{"compound": "surface reaction C₂H₅_ads → CH₃_ads + CH₂_ads over Rh(100)", "method": "harmonic transition-state theory on rev-vdW-DF2", "remark": "this method missed its lab check on barriers", "log10(kf/s⁻¹) at 200 °C": 2.9, "log10(kf/s⁻¹) at 300 °C": 4.7, "log10(kf/s⁻¹) at 400 °C": 6.0, "log10 kb (s⁻¹ per site, unit coverages) at 300 °C": 3.2}
{"compound": "the reaction Ir(acac)* → Ir(CH3C(O)CHC(CH2)O)* + H* on Ir(100)", "system": "acac: acetylacetonate", "method": "harmonic transition-state theory on rev-vdW-DF2", "remark": "this method missed its lab check on barriers", "log10(kf/s⁻¹) at 200 °C": 7.9, "log10(kf/s⁻¹) at 300 °C": 8.8, "log10(kf/s⁻¹) at 400 °C": 9.4, "log10 kb (s⁻¹ per site, unit coverages) at 300 °C": 3.5}